First-principles data

We ran r²SCAN ΔSCF on r²SCAN+rVV10 geometries on a surface Hf atom (bonded to 6 O, and to N of the adsorbate; 1.8 Å below the adsorbate-free surface's top heavy atom; one of 2 alike) beside the adsorbed product of the step O-Hf(C5H5)(NMe2)2* + O3 → O-Hf(C5H5)(NMe2)(NMeCH2-OOOH)* (earlier: HfCp(NMe2)3 binds at O-H and loses NMe2 as HNMe2) on HfO2(-111) (monoclinic, hydroxylated, 2.3 terminal OH nm⁻² + 2.3 bridging OH nm⁻²) (coverage 0.76 × 10¹⁴ cm⁻²) (remark: its lab check passed, but had no case like this; its calibration, in a metal, may not carry over; the product may have lower forms; less sure for a transition metal in a compound) and found that its Hf 4f7/2 binding energy (referenced to the vacuum level of the adsorbate-free surface, calibrated to one measured line) is 21.34 eV.